Computed values

Be3Al4O9 in Cm by PBE → mean atomic volume 8 Å3/atom
Sr$_2$CoO$_3$F in #2 by r2SCAN → mean atomic volume 14 Å3/atom
sodium gallium molybdenum oxide (NaGaMo$_2$O$_8$) in #164 by r2SCAN → mean atomic volume 14 Å3/atom
yttrium bismuth bromide (YBiBr$_6$) in #43 by PBE → mean atomic volume 41 Å3/atom